rhombohedral GeNiSn [R-3m] by r2SCAN → magnetization M 0.00 μB/atom
rhombohedral Cl2PSc2 [R-3m] by vdW-DF3-opt2 → magnetization M 0.00 μB/atom
orthorhombic BaCaGe2Mg [Amm2] by r2SCAN → magnetization M 0.00 μB/atom
alpha-Al4C4Si by r2SCAN → magnetization M 0.00 μB/atom
hexagonal Ba3Br2MgS3 [P63/mcm] by r2SCAN → magnetization M 0.00 μB/atom
cubic BiHPd3 [Pm-3m] by r²SCAN+rVV10 → magnetization M 0.00 μB/atom
hexagonal AgLaPb [P63mc] by PBEsol → magnetization M 0.00 μB/atom
orthorhombic F2TeTh [Pmma] by r²SCAN+D4 → magnetization M 0.00 μB/atom
tetragonal CsNaO4W [I-4] by r2SCAN → magnetization M 0.00 μB/atom
cubic HfOs [Pm-3m] by r2SCAN → magnetization M 0.00 μB/atom
rhombohedral N2NbSr [R-3m] by r2SCAN → magnetization M 0.00 μB/atom
Na2LiLaV2O8 [P-3m1] by r2SCAN → magnetization M 0.00 μB/atom
monoclinic AgCa3Ni8 [Cm] by r2SCAN → magnetization M 0.21 μB/atom
MnNiZn [I4mm] by r2SCAN → magnetization M 1.44 μB/atom
LiCrGe2O6 [Cm] by r²SCAN+U → magnetization M 0.00 μB/atom
monoclinic BaS3Sb [P21/c] by r²SCAN+rVV10 → magnetization M 0.00 μB/atom
triclinic PtSi51 [P1] by r2SCAN → magnetization M 0.00 μB/atom
hexagonal Mg2O3Ti [P63/mmc] by r2SCAN → magnetization M 0.00 μB/atom
BaIrGa [P4/nmm] by r²SCAN+rVV10 → magnetization M 0.00 μB/atom
olivine-type beryllium aluminum oxide by r2SCAN → magnetization M 0.00 μB/atom
cubic Au2MgSm [Fm-3m] by r2SCAN (remark: 4f moments left out) → magnetization M 0.00 μB/atom
defect chalcopyrite cadmium thioaluminate [I-4] by PBEsol → magnetization M 0.00 μB/atom
tetragonal Fe2Ge2Zr [I4/mmm] by r2SCAN (remark: the magnetic order is undecided) → magnetization M 0.00 μB/atom
orthorhombic bismuth oxide iodate (BiO(IO3)) [Pca21] by HSE06+D3 → magnetization M 0.00 μB/atom
defect chalcopyrite zinc aluminum selenide by HSE06+D3 → magnetization M 0.00 μB/atom
cubic AlLa2Ni [Pm-3m] by r2SCAN → magnetization M 0.00 μB/atom
orthorhombic PtRb6Te [Amm2] by rev-vdW-DF2 → magnetization M 0.00 μB/atom
tetragonal Bi2Ca4Te [I-42d] by r²SCAN+rVV10 → magnetization M 0.00 μB/atom
NdPS [Pnma] by r2SCAN (remark: 4f moments left out) → magnetization M 0.00 μB/atom
orthorhombic La2Te3Th [Immm] by r²SCAN+rVV10 → magnetization M 0.00 μB/atom
Zn4P6N12S [I-43m] by r2SCAN → magnetization M 0.00 μB/atom
hexagonal Pd3Th [P63/mmc] by r2SCAN → magnetization M 0.00 μB/atom